According to r2SCAN, for the best-conducting or the mean polarisation, Na2Ta2O5 in #131 has an energy of the lowest plasmon for the best-conducting or the mean polarisation of 2.20 eV.

According to r2SCAN, LuMgIn2 in #139 has a theoretical band gap of 0.0 eV.